r²SCAN gives Fe migration by the interstitial mechanism in rhombohedral LaAlO3 (space group R-3c) (path: the lowest for long-range travel along one line, charge +3) (remark: rough, as the host's stress is far from linear; a rival form or path lies close; the supercell may bias an open shell's anisotropy; a doubtful electronic state; it may have changed its form; not checked against measurements) a migration energy at +1% strain under uniaxial stress along [100], most favorable orientation of 2.085 eV.